Relaxed structures from a DFT study of these cases:
- C on O's site with added H near the interface of amorphous Al2O3 on amorphous InGaZn4O7
- C on O's site near the interface of amorphous Al2O3 on amorphous InGaZn4O7

They can include metastable forms and reference structures, such as a clean host or a free molecule. Learned potentials proposed many of the starting structures, and made any amorphous part.

A periodic cell (Al52CGa11HIn11O154Zn44, charge +1), relaxed in HSE06:
274
Lattice="11 0 0 0 11 0 0 0 25.5228" pbc="T T T"
Al 3.639 1.357 0.017
Zn 3.588 4.399 0.04
Zn 0.568 1.349 0.162
O 5.531 3.894 0.157
O 8.575 7.771 0.172
Al 10.705 4.598 0.324
Zn 2.266 6.972 0.34
Zn 10.531 7.915 0.414
Zn 5.102 8.648 0.361
Ga 6.657 0.506 0.499
O 7.019 9.74 0.569
In 7.587 5.839 0.655
O 3.213 8.847 0.766
Zn 8.621 2.315 1.395
O 2.999 5.618 1.421
O 6.014 7.213 1.411
O 3.969 1.867 1.678
O 10.43 1.563 1.796
O 7.766 3.991 2.039
O 6.878 1.365 2.106
O 10.867 4.488 2.103
O 0.861 7.615 2.091
In 7.736 8.459 2.108
In 5.728 3.199 2.247
Zn 4.466 6.532 2.364
Zn 1.354 5.714 2.549
O 8.649 6.595 2.548
Zn 2.368 8.897 2.589
Zn 10.663 10.907 2.753
Ga 3.046 0.968 3.011
O 9.518 9.358 2.958
O 1.655 10.688 3.012
Zn 0.308 2.804 3.138
O 4.869 4.875 3.283
Zn 10.473 7.686 3.513
In 8.904 4.828 3.627
O 3.783 7.91 3.615
O 6.939 9.581 3.641
O 4.366 0.018 3.841
Zn 6.28 0.637 3.844
O 2.155 2.44 3.764
O 5.53 2.535 4.34
O 1.927 5.465 4.432
Zn 5.278 8.922 4.451
In 3.411 3.863 4.572
Ga 8.621 10.007 4.6
O 10.166 3.406 4.656
O 10.248 0.168 4.771
Zn 5.729 5.724 4.822
O 0.911 8.395 4.859
O 9.92 6.333 5.012
Zn 1.038 10.348 5.026
Zn 2.595 7.305 5.065
O 7.548 5.017 5.273
O 7.639 0.415 5.369
O 6.317 7.368 5.568
Zn 4.187 0.447 5.725
In 0.339 4.832 5.705
O 8.888 8.646 5.821
Ga 8.098 6.865 5.888
Zn 9.355 1.516 5.957
O 4.584 4.641 6.036
O 2.332 0.157 6.215
In 6.394 3.217 6.154
O 5.021 9.724 6.201
O 1.682 3.514 6.631
In 10.73 7.962 6.564
O 3.204 7.693 6.851
Zn 6.564 10.798 6.893
O 5.3 1.443 7.024
Zn 1.39 1.59 6.997
O 8.129 2.47 7.155
Zn 5.273 8.126 7.263
O 0.477 6.147 7.395
Zn 2.703 9.545 7.456
O 10.593 1.421 7.641
O 8.652 6.871 7.729
O 0.716 9.332 7.679
Zn 4.605 5.137 7.907
O 6.165 4.035 8.148
Zn 2.212 6.783 8.213
O 6.686 9.637 8.43
Ga 1.834 3.749 8.471
Zn 4.139 1.136 8.566
Zn 9.584 2.849 8.586
O 5.552 6.733 8.556
Zn 7.239 5.633 8.719
Zn 10.952 10.781 8.665
Zn 6.861 2.349 8.764
O 2.428 2.036 8.852
Zn 10.159 5.727 8.924
O 2.992 5.051 8.986
O 3.796 10.241 8.958
In 8.249 8.512 9.092
O 0.27 3.982 9.389
O 8.662 4.507 9.402
O 9.379 10.146 9.715
O 5.594 1.367 9.918
O 2.401 7.629 9.887
O 8.365 2.104 10.124
Zn 5.643 10.126 10.08
O 10.469 7.065 10.287
O 1.093 10.887 10.289
O 7.531 7.156 10.448
Zn 5.519 6.952 10.527
In 2.802 9.536 10.691
Ga 8.431 0.402 10.817
In 2.023 1.609 10.958
Zn 3.389 5.013 10.953
Ga 8.262 3.773 11.129
Ga 1.1 7.209 11.074
O 4.739 8.623 11.224
O 6.253 3.998 11.294
Ga 5.194 2.367 11.373
O 3.509 3.07 11.376
Zn 0.303 4.409 11.352
Zn 10.686 9.951 11.42
O 7.045 10.424 11.425
C 5.438 5.21 11.693
Zn 9.004 7.008 11.704
O 3.461 0.246 11.827
O 9.493 4.976 11.894
O 1.736 5.704 12.029
O 1.188 8.777 12.027
O 0.635 2.665 12.117
O 9.666 0.453 12.164
H 4.75 4.856 12.481
O 9.444 8.703 12.642
O 8.361 2.713 12.841
Zn 7.804 9.654 13.031
Ga 10.118 2.001 13.093
Zn 4.79 8.179 13.059
O 5.547 1.705 13.158
Zn 6.627 5.675 13.19
Al 4.062 0.528 13.43
Zn 0.065 8.585 13.689
Zn 9.757 5.329 13.837
O 8.192 6.415 13.834
O 3.11 7.517 13.866
Al 2.063 6.065 14.03
Ga 7.104 2.475 14.148
Zn 1.533 2.711 14.111
Zn 4.329 3.199 14.205
O 2.773 4.421 14.242
O 0.289 6.692 14.235
O 6.398 8.352 14.166
O 0.167 1.232 14.349
O 3.127 1.633 14.311
O 4.28 9.967 14.332
O 10.527 3.714 14.403
O 6.252 4.123 14.424
O 7.253 10.674 14.632
O 1.299 9.635 14.819
Al 2.889 8.89 14.97
Al 7.645 7.461 15.172
Al 5.844 9.81 15.316
Al 0.422 0.026 15.517
O 7.826 1.919 15.771
Al 8.196 0.217 15.993
O 4.38 5.677 16.04
O 1.858 6.031 15.979
O 9.174 7.838 15.975
O 9.773 10.443 15.963
Al 10.777 3.775 16.125
Al 5.94 4.786 16.136
Al 0.214 6.749 16.077
O 4.633 3.222 16.194
Al 2.96 4.461 16.163
O 1.511 3.27 16.259
O 6.835 6.403 16.288
O 5.364 0.141 16.592
O 10.155 5.424 16.601
O 3.265 8.426 16.604
O 6.534 8.913 16.707
O 0.971 0.555 17.016
O 7.442 4.177 17.037
Al 9.851 9.033 17.031
O 0.433 8.231 17.087
Al 4.88 1.773 17.163
O 9.874 2.873 17.265
Al 3.567 6.478 17.446
Al 1.658 2.01 17.534
Al 7.998 2.542 17.559
Al 8.612 5.379 17.584
O 7.799 0.07 17.739
Al 6.468 7.466 17.845
O 3.086 4.731 17.944
Al 2.009 8.672 17.854
O 3.321 1.539 17.964
Al 6.164 10.273 18.019
O 6.207 2.347 18.23
O 5.074 6.546 18.462
O 7.829 6.609 18.604
O 2.483 7.21 18.642
O 9.539 9.474 18.707
O 1.128 2.944 18.929
O 2.268 10.061 18.854
O 8.821 1.934 19.133
Al 10.241 3.09 19.125
O 9.233 4.601 19.125
O 5.991 8.83 19.069
O 5.145 0.158 19.343
Al 8.996 0.177 19.281
Al 3.379 0.359 19.282
Al 2.54 4.188 19.506
Al 5.781 3.109 19.747
O 3.979 3.115 20.114
O 6.495 4.699 20.078
O 1.173 5.305 20.071
Al 5.23 5.931 20.111
Al 10.05 8.523 20.092
Al 8.228 5.639 20.177
O 0.775 8.43 20.154
O 10.715 0.28 20.275
Al 2.064 6.967 20.343
Al 1.22 10.163 20.437
O 9.378 7.016 20.488
O 3.604 5.585 20.648
Al 5.065 8.652 20.579
O 7.788 10.813 20.563
O 2.483 0.436 20.807
Al 6.147 0.363 20.907
O 10.574 3.046 20.957
O 3.342 8.342 20.983
O 5.935 2.087 21.172
O 5.887 7.175 21.197
Al 0.601 4.386 21.431
Al 10.778 1.448 21.685
O 9.56 9.211 21.661
O 5.317 9.995 21.662
Al 4.282 2.645 21.86
O 2.215 3.775 22.044
O 8.397 5.57 22.035
O 1.86 6.647 22.14
Al 9.054 7.313 22.206
Al 8.438 10.499 22.237
O 0.975 10.095 22.369
O 9.26 1.144 22.527
Al 3.309 5.347 22.515
Al 2.375 0.335 22.596
Al 3.003 8.078 22.75
O 3.987 1.16 22.783
O 4.738 4.097 22.821
O 1.095 1.632 22.944
O 6.859 0.337 22.971
O 10.809 4.837 22.962
O 7.657 7.956 23.009
Al 6.001 7.232 23.089
O 4.238 6.839 23.165
Al 8.979 4.598 23.344
O 10.46 7.512 23.283
O 7.579 3.397 23.396
Al 10.64 9.327 23.375
Al 5.085 10.568 23.387
Al 7.915 1.677 23.538
O 3.282 9.855 23.485
Al 0.84 6.37 23.651
Al 1.668 3.284 23.77
O 8.985 9.965 23.901
Al 6.066 4.231 24.001
O 2.301 5.107 24.087
O 5.777 8.88 24.086
O 6.56 5.893 24.214
O 1.955 7.884 24.21
Al 7.722 8.904 24.555
O 3.034 2.75 24.755
Al 2.136 9.582 24.997
O 5.066 0.414 25.076
O 0.409 3.179 25.085
O 9.093 4.757 25.12
O 0.317 9.553 25.084
O 8.016 1.485 25.259
O 0.367 6.164 25.417
O 2.193 0.332 25.487

A periodic cell (Al52CGa11HIn11O154Zn44, net moment 1 μB), relaxed in HSE06:
274
Lattice="11 0 0 0 11 0 0 0 25.5228" pbc="T T T"
Al 3.63 1.354 0.025
Zn 3.582 4.4 0.035
Zn 0.563 1.348 0.17
O 5.527 3.891 0.161
O 8.569 7.768 0.165
Al 10.7 4.595 0.321
Zn 2.25 6.98 0.352
Zn 10.525 7.914 0.416
Zn 5.096 8.64 0.359
Ga 6.653 0.504 0.497
O 7.013 9.736 0.565
In 7.582 5.83 0.656
O 3.208 8.849 0.765
Zn 8.622 2.302 1.41
O 3.001 5.62 1.417
O 6.011 7.206 1.41
O 3.966 1.86 1.686
O 10.435 1.554 1.808
O 7.768 3.982 2.049
O 6.877 1.359 2.104
O 10.875 4.483 2.1
O 0.868 7.607 2.085
In 7.742 8.453 2.101
In 5.723 3.194 2.261
Zn 4.467 6.524 2.373
O 8.649 6.584 2.537
Zn 1.363 5.706 2.556
Zn 2.371 8.899 2.6
Zn 10.698 10.897 2.776
O 9.528 9.353 2.941
Ga 3.054 0.959 3.033
O 1.671 10.682 3.029
Zn 0.323 2.8 3.14
O 4.862 4.869 3.298
Zn 10.481 7.685 3.522
In 8.914 4.826 3.635
O 3.791 7.911 3.615
O 6.948 9.571 3.633
O 4.391 0.013 3.838
O 2.168 2.444 3.769
Zn 6.3 0.637 3.852
O 5.551 2.534 4.352
O 1.943 5.465 4.434
Zn 5.288 8.919 4.456
In 3.414 3.857 4.616
Ga 8.629 9.995 4.59
O 10.185 3.398 4.66
O 10.259 0.149 4.771
Zn 5.737 5.71 4.832
O 0.907 8.371 4.854
O 9.937 6.307 5.007
Zn 2.599 7.313 5.07
Zn 1.021 10.317 5.126
O 7.56 5.014 5.279
O 7.659 0.405 5.362
O 6.316 7.357 5.577
Zn 4.239 0.458 5.726
In 0.357 4.831 5.711
O 8.898 8.616 5.783
Zn 9.388 1.515 5.944
Ga 8.093 6.851 5.916
O 4.617 4.623 6.065
O 2.384 0.189 6.187
In 6.423 3.209 6.184
O 5.067 9.733 6.202
O 1.751 3.545 6.621
In 10.72 7.943 6.58
O 3.226 7.721 6.842
Zn 6.609 10.797 6.916
O 5.348 1.446 7.019
Zn 1.474 1.616 7.004
O 8.164 2.454 7.148
Zn 5.304 8.142 7.273
O 0.508 6.151 7.399
O 0.73 9.424 7.528
Zn 2.745 9.578 7.455
O 10.663 1.441 7.595
O 8.679 6.886 7.738
Zn 4.657 5.131 7.935
O 6.216 4.041 8.189
Zn 2.258 6.797 8.208
O 6.726 9.627 8.448
Ga 1.907 3.784 8.471
Zn 4.224 1.174 8.591
Zn 9.68 2.849 8.553
O 5.551 6.75 8.572
Zn 0.009 10.804 8.647
O 2.51 2.077 8.843
Zn 6.975 2.376 8.811
Zn 7.266 5.621 8.858
Zn 10.2 5.718 8.946
O 3.818 10.284 8.939
O 3.039 5.096 9.005
In 8.274 8.483 9.156
O 0.352 3.991 9.393
O 8.75 4.459 9.358
O 9.46 10.105 9.686
O 5.673 1.41 9.94
O 2.339 7.695 9.858
O 8.545 2.036 10.089
Zn 5.676 10.207 10.101
O 10.417 7.126 10.258
O 1.145 10.931 10.255
O 7.487 7.073 10.445
Zn 5.424 7.123 10.481
In 2.826 9.572 10.7
Ga 8.53 0.355 10.804
In 2.13 1.652 10.951
Zn 3.402 5.092 10.999
Ga 8.411 3.673 11.124
Ga 1.058 7.234 11.063
O 4.749 8.801 11.247
Ga 5.37 2.501 11.388
O 3.646 3.153 11.371
O 6.603 3.896 11.414
Zn 0.379 4.371 11.371
Zn 10.747 9.921 11.374
O 7.147 10.378 11.381
Zn 8.965 6.957 11.734
O 3.463 0.28 11.822
O 9.583 4.933 11.852
O 1.653 5.742 12.041
O 1.189 8.79 12.032
O 0.699 2.62 12.12
C 4.843 5.992 12.097
O 9.749 0.372 12.167
O 9.423 8.65 12.654
O 8.492 2.631 12.914
Zn 6.569 5.351 12.868
H 4.226 5.57 12.902
Zn 4.836 7.935 13.025
Zn 7.796 9.632 13.043
O 5.605 1.666 13.14
Ga 10.195 1.91 13.082
Al 4.102 0.545 13.412
O 8.086 6.266 13.673
Zn 0.048 8.601 13.696
Zn 9.739 5.299 13.8
O 3.052 7.547 13.876
Al 2.025 6.086 14.03
Ga 7.138 2.41 14.13
Zn 1.551 2.741 14.132
Zn 4.343 3.232 14.147
O 6.421 8.388 14.139
O 2.769 4.45 14.241
O 3.16 1.675 14.265
O 0.263 6.709 14.253
O 4.268 10 14.342
O 0.189 1.263 14.42
O 10.645 3.791 14.415
O 6.24 4.06 14.386
O 7.246 10.709 14.622
O 1.278 9.654 14.834
Al 2.889 8.931 14.948
Al 7.623 7.352 15.01
Al 5.834 9.814 15.276
Al 0.405 0.025 15.559
O 7.834 1.918 15.798
O 9.087 7.851 15.883
Al 8.169 0.214 16.007
O 4.379 5.696 16.028
O 1.856 6.027 15.998
O 9.751 10.446 15.976
Al 10.813 3.818 16.135
Al 5.937 4.798 16.076
Al 0.225 6.742 16.073
O 4.609 3.248 16.183
Al 2.988 4.455 16.159
O 6.833 6.409 16.241
O 1.536 3.276 16.282
O 5.359 0.184 16.574
O 10.147 5.455 16.621
O 3.217 8.432 16.594
O 6.401 8.93 16.714
O 7.428 4.193 17.008
Al 9.776 8.996 16.991
O 0.948 0.56 17.059
Al 4.871 1.798 17.143
O 0.375 8.224 17.079
O 9.884 2.918 17.259
Al 3.536 6.503 17.416
Al 1.652 2.018 17.544
Al 7.997 2.573 17.538
Al 8.592 5.391 17.566
O 7.768 0.024 17.744
Al 6.446 7.477 17.802
Al 1.963 8.674 17.835
O 3.094 4.747 17.946
O 3.315 1.547 17.963
Al 6.114 10.263 17.993
O 6.201 2.361 18.224
O 5.046 6.581 18.445
O 7.804 6.618 18.58
O 2.446 7.216 18.631
O 9.516 9.452 18.686
O 1.122 2.954 18.941
O 2.243 10.052 18.851
O 8.823 1.918 19.09
Al 10.228 3.095 19.11
O 9.195 4.596 19.119
O 6.007 8.838 19.087
Al 8.966 0.159 19.248
O 5.117 0.152 19.334
Al 3.356 0.353 19.265
Al 2.533 4.2 19.497
Al 5.764 3.117 19.735
O 3.968 3.123 20.114
O 6.471 4.711 20.066
O 1.158 5.309 20.073
Al 5.209 5.948 20.083
Al 10.03 8.522 20.078
Al 8.198 5.646 20.161
O 0.754 8.426 20.162
O 10.697 0.268 20.271
Al 2.049 6.973 20.336
Al 1.202 10.16 20.43
O 9.352 7.016 20.476
O 3.591 5.591 20.641
Al 5.065 8.655 20.574
O 7.78 10.827 20.563
O 2.469 0.432 20.799
Al 6.13 0.36 20.873
O 10.552 3.043 20.949
O 3.337 8.344 20.98
O 5.926 2.083 21.157
O 5.874 7.17 21.195
Al 0.588 4.378 21.422
Al 10.765 1.443 21.672
O 9.541 9.206 21.654
O 5.316 10 21.66
Al 4.278 2.642 21.852
O 2.203 3.776 22.041
O 8.384 5.566 22.028
O 1.854 6.65 22.137
Al 9.043 7.311 22.196
Al 8.428 10.504 22.231
O 0.965 10.091 22.367
O 9.255 1.144 22.531
Al 3.299 5.345 22.507
Al 2.366 0.333 22.587
Al 2.998 8.076 22.745
O 3.977 1.16 22.776
O 4.728 4.091 22.822
O 1.086 1.631 22.933
O 6.855 0.336 22.988
O 10.799 4.833 22.957
O 7.647 7.947 23.009
Al 5.992 7.225 23.083
O 4.229 6.834 23.164
Al 8.969 4.598 23.337
O 10.452 7.507 23.273
O 7.571 3.393 23.397
Al 10.631 9.322 23.368
Al 5.082 10.573 23.382
Al 7.912 1.674 23.544
O 3.275 9.855 23.481
Al 0.834 6.368 23.646
Al 1.661 3.28 23.765
O 8.978 9.96 23.896
Al 6.056 4.226 24.002
O 2.292 5.102 24.083
O 5.768 8.876 24.082
O 6.55 5.887 24.213
O 1.952 7.88 24.21
Al 7.713 8.9 24.549
O 3.024 2.746 24.76
Al 2.13 9.58 24.993
O 5.059 0.417 25.075
O 0.401 3.175 25.081
O 9.087 4.754 25.116
O 0.31 9.547 25.078
O 8.018 1.484 25.266
O 0.357 6.162 25.411
O 2.184 0.329 25.486

A periodic cell (Al52CGa11HIn11O154Zn44, net moment 1 μB), relaxed in HSE06:
274
Lattice="11 0 0 0 11 0 0 0 25.5228" pbc="T T T"
O 2.197 0.341 0.003
Al 3.636 1.377 0.008
Zn 3.62 4.399 0.067
Zn 0.578 1.37 0.181
O 5.545 3.881 0.165
Zn 2.379 6.919 0.197
O 8.601 7.831 0.191
Al 10.714 4.641 0.335
Zn 5.117 8.723 0.319
Zn 10.568 7.944 0.439
Ga 6.689 0.563 0.454
In 7.606 5.901 0.638
O 7.028 9.788 0.558
O 3.224 8.84 0.742
O 3.023 5.657 1.423
O 6.02 7.27 1.4
Zn 8.648 2.355 1.452
O 3.98 1.889 1.682
O 10.459 1.597 1.837
O 6.891 1.385 2.099
O 7.779 4.035 2.059
O 10.89 4.537 2.108
O 0.822 7.66 2.12
In 7.73 8.508 2.1
In 5.746 3.22 2.254
Zn 4.489 6.579 2.363
Zn 1.366 5.788 2.524
Zn 2.359 8.904 2.541
O 8.647 6.641 2.565
Zn 10.67 10.932 2.769
Ga 3.062 0.993 3.009
O 9.504 9.398 2.976
O 1.674 10.707 3.009
Zn 0.327 2.862 3.148
O 4.881 4.912 3.289
Zn 10.441 7.707 3.529
O 3.778 7.948 3.615
In 8.889 4.881 3.655
O 6.929 9.588 3.667
Zn 6.298 0.662 3.83
O 2.171 2.468 3.772
O 4.379 0.051 3.861
O 5.582 2.555 4.346
O 1.922 5.514 4.43
Zn 5.249 8.972 4.47
In 3.401 3.917 4.568
Ga 8.621 10.014 4.612
O 10.17 3.461 4.658
O 10.265 0.173 4.788
Zn 5.736 5.757 4.835
O 0.902 8.436 4.872
O 9.889 6.378 5.049
Zn 1.083 10.385 4.996
Zn 2.589 7.356 5.067
O 7.546 5.052 5.318
O 7.65 0.43 5.373
O 6.302 7.39 5.632
Zn 4.219 0.507 5.738
In 0.332 4.894 5.712
O 8.875 8.677 5.866
Zn 9.364 1.5 5.965
O 4.609 4.639 6.032
Ga 8.082 6.897 5.986
O 2.352 0.207 6.196
In 6.418 3.252 6.169
O 4.999 9.751 6.237
O 1.672 3.554 6.617
In 10.729 8.054 6.578
O 3.214 7.732 6.851
Zn 6.584 10.791 6.886
O 5.344 1.471 7.049
Zn 1.413 1.648 6.957
O 8.154 2.48 7.165
Zn 5.275 8.114 7.287
O 0.415 6.222 7.397
Zn 2.782 9.605 7.435
O 10.635 1.387 7.615
O 0.82 9.289 7.746
Zn 4.566 5.084 7.919
O 8.54 6.928 7.852
O 6.147 4.031 8.191
Zn 2.167 6.832 8.186
O 6.707 9.646 8.42
Zn 9.653 2.878 8.5
Ga 1.849 3.813 8.473
Zn 4.179 1.241 8.594
O 5.447 6.741 8.662
Zn 0.067 10.785 8.653
Zn 6.886 2.352 8.778
O 2.449 2.102 8.879
O 2.944 5.153 8.877
Zn 7.107 5.685 8.87
Zn 10.113 5.799 8.92
O 3.733 10.372 8.968
O 0.222 3.987 9.303
O 8.624 4.557 9.306
In 8.154 8.51 9.301
O 9.488 10.088 9.654
O 5.645 1.382 9.982
O 2.539 7.584 9.951
Zn 5.66 10.242 10.017
O 8.531 2.062 10.074
Zn 4.436 6.912 10.348
O 10.547 7.02 10.367
O 1.115 10.858 10.352
Ga 8.545 0.348 10.684
O 7.572 7.227 10.778
In 2.873 9.605 10.765
In 2.132 1.611 10.953
Ga 8.342 3.744 10.962
Ga 1.196 7.089 11.113
O 4.809 8.836 11.08
Zn 0.3 4.296 11.271
Zn 10.758 9.788 11.341
O 7.226 10.283 11.306
Ga 5.358 2.364 11.53
O 3.644 3.006 11.525
O 6.613 3.749 11.546
O 9.53 4.788 11.861
Zn 9.15 6.857 11.925
O 3.374 0.283 12.021
O 0.65 2.556 12.025
Zn 6.146 7.814 12.072
O 1.391 8.659 12.083
O 9.635 0.313 12.196
O 1.507 5.585 12.183
C 4.876 6.104 12.174
Zn 3.441 4.744 12.309
O 9.591 8.698 12.605
Zn 6.516 5.175 12.93
Ga 10.27 1.815 13.035
Zn 8.188 9.94 13.004
H 2.617 7.738 13.129
O 5.707 1.465 13.191
O 8.661 2.687 13.308
Al 4.197 0.455 13.542
O 8.141 6.142 13.677
Zn 0.173 8.638 13.713
Zn 9.304 4.6 13.858
O 2.826 7.441 14.032
Al 1.291 5.522 14.11
Ga 7.068 2.346 14.231
O 2.766 4.42 14.212
Zn 4.601 6.514 14.179
O 0.037 6.82 14.213
O 6.295 8 14.204
Zn 1.858 2.539 14.283
O 4.275 9.808 14.309
O 0.334 1.274 14.371
O 0.079 4.121 14.384
O 6.502 4.053 14.524
O 7.263 10.444 14.6
O 3.37 1.316 14.794
O 1.309 9.713 14.881
Al 2.87 8.947 15.027
Al 7.661 7.14 15.063
Al 5.832 9.537 15.175
Al 0.375 0.057 15.583
O 7.747 1.792 15.892
O 4.42 5.714 15.945
O 9.076 7.835 15.92
O 9.707 10.42 15.886
Al 8.09 0.102 15.992
O 1.295 5.711 16.019
Al 10.757 6.794 15.978
Al 3.229 4.263 16.089
O 1.847 3.144 16.195
Al 0.252 4.2 16.194
Al 5.992 4.529 16.166
O 4.72 3.184 16.283
O 5.278 0.034 16.429
Al 4.198 1.478 16.379
O 6.975 6.144 16.352
O 9.797 5.374 16.475
O 3.155 8.251 16.602
O 6.353 8.769 16.688
Al 9.772 9.042 17.001
O 0.761 0.516 17.138
O 0.302 8.171 17.061
O 10.706 3.046 17.331
O 7.26 3.886 17.305
Al 3.595 6.485 17.494
Al 1.367 2.072 17.551
Al 8.403 5.228 17.576
Al 7.647 2.18 17.736
O 7.659 10.977 17.716
O 3.134 1.431 17.775
O 3.132 4.774 17.852
Al 6.503 7.439 17.899
Al 1.865 8.565 17.862
Al 5.994 10.193 17.9
O 5.094 6.529 18.462
O 7.813 6.543 18.648
O 2.465 7.166 18.666
O 9.499 9.453 18.686
O 9.095 1.819 18.752
O 2.143 9.993 18.799
O 6.408 1.968 18.95
Al 3.22 0.347 19.138
O 1.337 2.876 19.142
Al 10.339 3.126 19.072
O 9.194 4.52 19.109
O 6.081 8.813 19.08
O 4.926 10.943 19.212
Al 9.067 0.145 19.283
Al 2.598 4.165 19.43
Al 5.782 3.192 19.973
O 3.991 3.188 20.137
O 1.237 5.271 20.078
Al 10.023 8.499 20.075
O 6.498 4.783 20.207
Al 8.275 5.6 20.192
Al 5.262 6.05 20.174
O 0.75 8.389 20.157
O 10.701 0.242 20.294
Al 2.093 6.944 20.369
Al 1.208 10.121 20.43
Al 6.105 0.59 20.479
O 9.409 6.976 20.484
O 7.795 10.995 20.54
Al 5.096 8.84 20.578
O 3.643 5.662 20.686
O 2.465 0.402 20.763
O 10.548 3.03 20.927
O 3.367 8.426 20.984
O 5.873 7.322 21.241
O 5.803 2.103 21.38
Al 0.668 4.302 21.402
O 9.45 9.209 21.602
O 5.412 10.241 21.575
Al 10.766 1.437 21.677
Al 4.138 2.7 21.929
O 2.284 3.745 22.1
O 8.433 5.572 22.056
O 1.886 6.667 22.145
Al 9.043 7.334 22.193
Al 8.375 10.555 22.223
O 0.953 10.085 22.356
O 9.257 1.177 22.53
Al 3.339 5.396 22.549
Al 2.352 0.334 22.564
Al 3.024 8.136 22.738
O 3.877 1.218 22.873
O 1.069 1.642 22.935
O 4.723 4.145 22.874
O 10.876 4.793 22.946
Al 5.996 7.291 23.116
O 7.677 7.931 23.07
O 6.932 0.318 23.197
O 4.234 6.888 23.206
O 10.469 7.526 23.244
Al 9.027 4.598 23.347
Al 5.141 10.706 23.315
O 7.608 3.423 23.426
Al 10.645 9.336 23.385
O 3.288 9.887 23.462
Al 7.954 1.702 23.59
Al 0.838 6.393 23.623
Al 1.634 3.312 23.799
O 9.027 9.975 23.873
Al 6.083 4.251 24.01
O 5.78 8.94 24.045
O 2.312 5.153 24.111
O 6.531 5.921 24.247
O 1.943 7.928 24.178
Al 7.74 8.962 24.546
O 2.969 2.787 24.828
Al 2.148 9.606 24.985
O 5.073 0.463 25.081
O 0.37 3.197 25.101
O 9.116 4.822 25.116
O 0.329 9.577 25.089
O 8.104 1.544 25.314
O 0.389 6.199 25.406
